## HfAgGe2 in P4/nmm, no. 129
HSE03 results
density of states within about 0.2 eV of the Fermi level: 0.388 states/eV per atom